Calculations on the initial uptake of BCl3 with no inhibitor on clean Si(100)-p(2×2) with buckled dimers vs. amorphous Al2O3 with 7.2 OH/nm² (P_prec = 10 Pa) with transition-state theory on optB88-vdW//r²SCAN+rVV10 (no better than guessing on published processes) (remark: r2SCAN+rVV10 missed its lab check on sticking probabilities; first steps on ideal surfaces, not a film's selectivity; one patch of a glass that a learned potential made; the limits are for a further step that takes 1 s or no time; the slab has a lower form; this approach missed its lab check on selectivity; uptake on bare Si may be too high) yield a log10 relative uptake rate (bare Si vs. Al2O3, 500 °C, lower limit) of -1.7, a log10 relative uptake rate (bare Si vs. Al2O3, 600 °C, lower limit) of -3.3, a log10 uptake rate ratio (bare Si/Al2O3, 500 °C, upper bound) of 0.0 and a log10 uptake rate ratio (bare Si/Al2O3, 600 °C, upper bound) of 0.0.